HSE run on monoclinic Mg3CuS2Te2 [C2, No. 5] (remark: doubtful: it includes the strain energy of another functional's geometry) finished: energy of formation = -0.91 eV/atom
HSEsol run on (001) tetragonal V2MoO6 surface [P4_2/mnm, No. 136], 8.2 Å thick layer finished: work function = 4.30 eV
HSE run on cubic Mg2C [Fm-3m, No. 225], magnesium-site iridium, 1-in-32 replacement finished: computed widest gap near the Fermi level = 1.145 eV, computed gap between filled and empty levels = 0.000 eV
DD-RSH-CAM run on tetragonal CuAlI4 [I-4, No. 82] finished: computed widest gap near the Fermi level = 5.358 eV, computed gap between filled and empty levels = 5.358 eV
HSE run on tetragonal ordered CdS0.2Te0.8 [I-4m2, No. 119] finished: energy of formation = -0.62 eV/atom
GGA-PBEsol run on PdAu2Sn6, (100) film, about 10 Å thick (on the ordered crystal's own axes), with Ge for the outermost Sn (remark: doubtful) finished: density of states within about 0.2 eV of the Fermi level = 0.566 states/eV per atom
TM run on (100) orthorhombic Hf2IrSi2 surface [Immm, No. 71], 5.6 Å thick layer finished: work function = 4.41 eV
EAM (force field) run on (010) orthorhombic FePd6Au5 surface [Cmmm, No. 65], 11.9 Å thick layer finished: surface energy = 1.35 J/m2
GGA-PBEsol run on trigonal Hf5VC2N4 [P3m1, No. 156], neutral nitrogen-on-carbon antisite defect (next to 3 Hf and 3 V), 48-atom supercell, elemental reference states (remark: doubtful: the cells may differ in a second way, such as a distortion that only some of them made, so their differences needn't come from the stated change) finished: defect formation energy = -1.71 eV
r²SCAN run on BaAl2O4 [P6322], Fe substituting for Al, 8.33% Fe finished: net spin moment of the cell = 4.999 μB, largest spin moment on one atom = 3.989 μB
GW (G0W0@r2SCAN) run on trigonal ordered Cd0.5Zn0.5Te [P3m1, No. 156] finished: computed widest gap near the Fermi level = 1.714 eV, computed gap between filled and empty levels = 1.714 eV
GGA-PBEsol run on orthorhombic FeZn2 [Cmcm, No. 63] finished: volume = 12.6 Å³/atom
GGA-PBEsol run on monoclinic RaCuB2O5 [C2, No. 5] finished: largest spin moment on one atom = 0.595 μB
GGA-PBEsol run on (110) monoclinic CaAgGa4 surface [C2/m, No. 12], 5.1 Å thick layer finished: surface energy = 0.76 J/m2
MS-PBEl run on orthorhombic Ti2NbCo3 [Imma, No. 74] finished: density of states within about 0.4 eV of the Fermi level = 0.721 states/eV per atom
GGA-PBEsol run on triclinic VNb4O12 [P1, No. 1], neutral oxygen vacancy (site 12 of 12), 34-atom host supercell finished: net spin moment of the cell = 3.999 μB, largest spin moment on one atom = 1.201 μB